Calculated properties

r2SCAN+U predicts that VFe₃O₆ (R32) has a largest atomic magnetic moment of 3.92 μB, a saturation magnetic polarisation Js of 0.00 T and an energy by which FM order is favored over the best competing order of -98 meV per magnetic atom.
r2SCAN+rVV10 predicts that NiN₂H₆Br₂ (Imm2) has a largest atomic magnetic moment of 1.49 μB, a saturation magnetic polarisation Js of 0.00 T and an energy by which FM order is favored over the best competing order of -102 meV per magnetic atom.
r2SCAN+U predicts that FeMn₂Cl₆ (P2₁2₁2) has a largest atomic magnetic moment of 4.49 μB, a saturation magnetic polarisation Js of 0.00 T and an energy by which FM order is favored over the best competing order of -25 meV per magnetic atom.
PBE predicts that ZrNbF6 (Fm-3m) has a largest atomic magnetic moment of 1.41 μB, a saturation magnetic polarisation Js of 0.00 T and an energy by which FM order is favored over the best competing order of -33 meV per magnetic atom.
r2SCAN+U+rVV10 gives WFeCl₆ (Cc) a largest atomic magnetic moment of 4.02 μB, a saturation magnetic polarisation Js of 0.12 T and an energy by which FM order is favored over the best competing order of -72 meV per magnetic atom.
r2SCAN gives FeLi₂N₂ (Ibam) a largest atomic magnetic moment of 2.31 μB, a saturation magnetic polarisation Js of 0.00 T, a spin polarization ratio at the Fermi energy (absolute value) of 0.0 % and an energy by which FM order is favored over the best competing order of -242 meV per magnetic atom.
PBE gives OsGd₂B₆ (Pmma) a largest atomic magnetic moment of 6.90 μB, a saturation magnetic polarisation Js of 1.65 T, a spin polarization ratio at the Fermi energy (absolute value) of 42 % and an energy by which FM order is favored over the best competing order of 1 meV per magnetic atom.
r2SCAN gives Ni₃Zn₂SbO₈ (R3̄m) a largest atomic magnetic moment of 1.41 μB, a saturation magnetic polarisation Js of 0.00 T, a spin polarization ratio at the Fermi energy (absolute value) of 0.0 % and an energy by which FM order is favored over the best competing order of -8 meV per magnetic atom.
r2SCAN+U predicts that Co₂La₃SrO₈ (Cm) (remark: the magnetic order is undecided) has a largest atomic magnetic moment of 2.48 μB, a saturation magnetic polarisation Js of 0.19 T and an energy by which FM order is favored over the best competing order of 0.0 meV per magnetic atom.
r2SCAN+rVV10 predicts that MnNi2P2 (P-3m1) has a largest atomic magnetic moment of 3.38 μB, a saturation magnetic polarisation Js of 0.00 T, a spin polarization ratio at the Fermi energy (absolute value) of 0.0 % and an energy by which FM order is favored over the best competing order of -42 meV per magnetic atom.
r2SCAN gives Au₂CaBaGe₂ (P3̄m1) a largest atomic magnetic moment of 0.12 μB, a saturation magnetic polarisation Js of 0.07 T, a spin polarization ratio at the Fermi energy (absolute value) of 2 % and an energy by which FM order is favored over the best competing order of 15 meV per magnetic atom.
r2SCAN predicts that Cs2Mn3Se4 (Ibam) has a largest atomic magnetic moment of 4.25 μB, a saturation magnetic polarisation Js of 0.00 T and an energy by which FM order is favored over the best competing order of -227 meV per magnetic atom.
r2SCAN+U predicts that iron(III) antimonate (I4₁md) has a largest atomic magnetic moment of 4.00 μB, a saturation magnetic polarisation Js of 0.00 T and an energy by which FM order is favored over the best competing order of -102 meV per magnetic atom.
r2SCAN predicts that LiCuF4 (Cmc21) has a largest atomic magnetic moment of 1.12 μB, a saturation magnetic polarisation Js of 0.00 T and an energy by which FM order is favored over the best competing order of -216 meV per magnetic atom.
r2SCAN+U gives MoLiP₂O₇ (C2) a largest atomic magnetic moment of 1.76 μB, a saturation magnetic polarisation Js of 0.00 T and an energy by which FM order is favored over the best competing order of -1.1 meV per magnetic atom.
r2SCAN+U predicts that RhNiF₆ (R3̄) has a largest atomic magnetic moment of 1.76 μB, a saturation magnetic polarisation Js of 0.37 T and an energy by which FM order is favored over the best competing order of 5 meV per magnetic atom.
r2SCAN gives IrCu₂O₃ (C2/m) a largest atomic magnetic moment of 0.74 μB, a saturation magnetic polarisation Js of 0.16 T and a spin polarization ratio at the Fermi energy (absolute value) of 87 %.
r2SCAN gives AgLuEuS₃ (C2/m) (remark: the magnetic order is undecided) a largest atomic magnetic moment of 6.81 μB, a saturation magnetic polarisation Js of 0.00 T, a spin polarization ratio at the Fermi energy (absolute value) of 0.0 % and an energy by which FM order is favored over the best competing order of -1 meV per magnetic atom.
r2SCAN+U predicts that CoZnO₂ (Pna2₁) has a largest atomic magnetic moment of 2.47 μB, a saturation magnetic polarisation Js of 0.00 T and an energy by which FM order is favored over the best competing order of -27 meV per magnetic atom.
r2SCAN+U gives Fe₂Co₂Sr₅O₁₁ (C2/m) a largest atomic magnetic moment of 3.72 μB, a saturation magnetic polarisation Js of 0.00 T and an energy by which FM order is favored over the best competing order of -266 meV per magnetic atom.
PBE predicts that Ba2Mn2NiSb4 (P4mm) has a largest atomic magnetic moment of 3.78 μB, a saturation magnetic polarisation Js of 0.00 T, a spin polarization ratio at the Fermi energy (absolute value) of 0.0 % and an energy by which FM order is favored over the best competing order of -261 meV per magnetic atom.
r2SCAN gives LuScFe3Co (P63mc) a largest atomic magnetic moment of 2.64 μB, a saturation magnetic polarisation Js of 0.90 T, a spin polarization ratio at the Fermi energy (absolute value) of 7 % and an energy by which FM order is favored over the best competing order of 122 meV per magnetic atom.
PBE predicts that MnCoNaO₄ (Imma) has a largest atomic magnetic moment of 2.46 μB, a saturation magnetic polarisation Js of 0.00 T and an energy by which FM order is favored over the best competing order of -7 meV per magnetic atom.
r2SCAN predicts that NiCo₂FeZr₂Si₄ (P4̄m2) has a largest atomic magnetic moment of 1.64 μB, a saturation magnetic polarisation Js of 0.00 T, a spin polarization ratio at the Fermi energy (absolute value) of 0.0 % and an energy by which FM order is favored over the best competing order of -25 meV per magnetic atom.
r2SCAN+U gives WMnCl₅ (P6̄) a largest atomic magnetic moment of 4.33 μB, a saturation magnetic polarisation Js of 0.00 T and an energy by which FM order is favored over the best competing order of -200 meV per magnetic atom.
r2SCAN gives AlNi₁₆Co₆Lu₆ (P3m1) (remark: the magnetic order is undecided) a largest atomic magnetic moment of 1.89 μB, a saturation magnetic polarisation Js of 0.00 T, a spin polarization ratio at the Fermi energy (absolute value) of 0.0 % and an energy by which FM order is favored over the best competing order of -1 meV per magnetic atom.
r2SCAN+rVV10 gives PtK₂ (I4/mcm) a largest atomic magnetic moment of 0.07 μB, a saturation magnetic polarisation Js of 0.03 T, a spin polarization ratio at the Fermi energy (absolute value) of 22 % and an energy by which FM order is favored over the best competing order of 5 meV per magnetic atom.
r2SCAN predicts that Zr2Co3Sn2 (P-4m2) (remark: the magnetic order is undecided) has a largest atomic magnetic moment of 1.48 μB, a saturation magnetic polarisation Js of 0.00 T, a spin polarization ratio at the Fermi energy (absolute value) of 0.0 % and an energy by which FM order is favored over the best competing order of -1 meV per magnetic atom.
r2SCAN+rVV10 predicts that CrLiSe₂ (P3̄m1) (remark: the magnetic order is undecided) has a largest atomic magnetic moment of 2.92 μB, a saturation magnetic polarisation Js of 0.48 T and an energy by which FM order is favored over the best competing order of 0.0 meV per magnetic atom.
r2SCAN+rVV10 gives Cu₃FeCsAs₂ (P3̄m1) (remark: the magnetic order is undecided) a largest atomic magnetic moment of 2.85 μB, a saturation magnetic polarisation Js of 0.26 T, a spin polarization ratio at the Fermi energy (absolute value) of 3 % and an energy by which FM order is favored over the best competing order of 0.0 meV per magnetic atom.
PBE+U predicts that CrVO4 (P-421m) has a largest atomic magnetic moment of 2.36 μB, a saturation magnetic polarisation Js of 0.58 T and an energy by which FM order is favored over the best competing order of 13 meV per magnetic atom. Experimentally, CrVO4 (CrVO4 type, Cmcm) has an ordered moment of 2.1 μB (for Cr, neutron diffraction).
r2SCAN predicts that Ti₂Fe₃Mg₃O₁₂ (P1) has a largest atomic magnetic moment of 3.74 μB and a saturation magnetic polarisation Js of 0.69 T.